| Crystal | Space group | Case | Functional | Result | observed |
|---|---|---|---|---|---|
| TaTiO₃ | P1 | - | r²SCAN+U | largest local moment 0.73 μB; saturation magnetization 0.00 T | - |
| Bi2PdHfO6 | R-3m | - | r²SCAN+rVV10 | V/N 14 Å³ per atom | - |
| InSbO₄ | Cmmm | - | r²SCAN+rVV10 | calculated direct gap Eg^dir 1.46 eV | - |
| GaHg₂LiS₄ | I-4 | - | r²SCAN+rVV10 | net magnetic moment μ 0.0 μB per atom | - |
| Ge₂Sb₂Te₅ | P3m1 | - | r²SCAN+D4 | crystal density 6.19 g/cm3; formation energy ΔEcp relative to the most competing phases 22 meV per atom | Ge2Sb2Te5 (phase not stated): density 6.15 g/cm³ (approximate) |
| Ta2VO6 | P42/mnm | transition: Néel | HSE06 fit to orders | θCW (HSE06, fit to magnetic configurations) -32 K | - |
| WNiRu | Amm2 | - | DFT (r2SCAN) | crystal density 14.36 g/cm3; formation energy ΔEcp relative to the most competing phases 9 meV per atom; E_coh 6.35 eV atom⁻¹; DOS at the Fermi level 0.57 per eV per atom | - |
| SnNiCu₂S₄ | Fmm2 | - | DFT (r2SCAN) | enthalpy of formation -0.4 eV atom⁻¹ | - |
| IrMnLa₂N₄ | I4/mmm | - | DFT (r2SCAN) | net magnetic moment μ 0.0 μB per atom | - |
| Fe₆MnSi | Cmmm | - | DFT (r2SCAN) | V/N 12 Å³ per atom | - |
| γ-MoC (30-31) | - | - | DFT (r2SCAN) | surface formation energy 3.5 J/m² | - |
| Ca₃N₂ | P6₃/mmc | - | DFT (r2SCAN) | elastic shear modulus 33 GPa; tensile modulus 86 GPa | - |
| IrZn2Sb | P63/mmc | - | r²SCAN+rVV10 | crystal density 9.43 g/cm3; formation energy ΔEcp relative to the most competing phases 318 meV per atom; E_coh 3.44 eV atom⁻¹; DOS at the Fermi level 0.57 per eV per atom | - |
| AgMnAs | P4/nmm | - | DFT (r2SCAN) | crystal density 7.35 g/cm3; E_coh 3.19 eV atom⁻¹; DOS at the Fermi level 0.183 per eV per atom | - |
| Al₂Si₂O₇ (010) | P-1 | - | DFT (r2SCAN) | VBM depth below vacuum 7.9 eV | - |
| Al₈Fe₄Y | I4/mmm | - | DFT (r2SCAN) | V/N 15 Å³ per atom | - |
| VAlO₃ | R3c | - | r²SCAN+U | net magnetic moment μ 0.4 μB per atom | - |
| ScSbF₆ | P2₁ | - | r²SCAN+rVV10 | V/N 15 Å³ per atom | - |
| OsRhPb₂O₆ | C2/m | - | DFT (r2SCAN) | elastic shear modulus 60 GPa; tensile modulus 161 GPa | - |
| GaC | P-1 | - | r²SCAN+rVV10 | enthalpy of formation 0.0 eV atom⁻¹ | - |
| ZnLu₂O₄ | Imm2 | - | DFT (r2SCAN) | crystal density 9.14 g/cm3; formation energy ΔEcp relative to the most competing phases 39 meV per atom; E_coh 6.26 eV atom⁻¹ | - |
| TaFe₂Cu₂LiCs₂Se₈ | P2 | - | hybrid DFT (HSE06) | calculated E_gap 1.5 eV | - |
| Fe3GaO6 | Ima2 | - | r²SCAN+U | bulk modulus K 175 GPa | - |
| Au₃CuNbAs₃ | P-6m2 | - | r²SCAN+rVV10 | V/N 18 Å³ per atom | - |